Computed values

diamond(111), with one H on each top C atom, after adsorbing 4.6 H per nm², 0.88 nm² cell | r2SCAN+rVV10 (remark: a rebuilt layer, which a real surface needn't reach; from a provisional projection) | mean ICOHP per H–C bond, added H with 1 C neighbours: -9.84 eV | ICOBI_avg (H–C) for added H with 1 H–C bonds: 0.90